Simulation summary

Formula, Space group, System, Functional, Calculated band-gap energy [eV]
MgCdTe2(11-20), "R3m, #160", 6.9 Å slab, HSE06@PBE, 2.59
NaBiO2, C2/c, "(001) surface, 9.6 Å film", GGA-PBEsol, 1.86